Computed values

CH3OH* → CH3* + OH* on Ir(111) precovered with 9.7 O atoms/nm², slab area 1.03 × 10⁻¹⁴ cm² per cell / rev-vdW-DF2 (remark: the barrier may be too high, as the path starts above the reactants' lowest state; the layer rearranges into a higher form than its reference, and a lower one may exist; the search may have missed a lower arrangement of the layer) / C-O distance in the transition state (breaking bond) 2.27 Å / magnitude of the transition state's imaginary frequency (rigid slab) 404 cm-1 / net Bader charge on the adsorbate in the transition state -0.06 e / zero-point correction to the forward barrier -0.14 eV
HCOOH* → HCO* + OH* on N(CH3)2/Mo(110) (N(CH3)2 precoverage = 4.5 nm⁻²), slab area 1.12 × 10⁻¹⁴ cm² per cell / rev-vdW-DF2 (remark: the layer rearranges into a higher form than its reference, and a lower one may exist) / C-O distance in the transition state (breaking bond) 1.64 Å / magnitude of the transition state's imaginary frequency (rigid slab) 224 cm-1 / net Bader charge on the adsorbate in the transition state -1.17 e / zero-point correction to the forward barrier -0.05 eV